Computed values

Formula; Space group; Method; Result
Hf₂ZrNiPd₃As₄; Pm; r²SCAN; electronic DOS at the Fermi energy 0.090 per eV per atom
Ba₂Pt₃AuZn₄; P4̄m2; r²SCAN; atomic volume 21.2 Å³/atom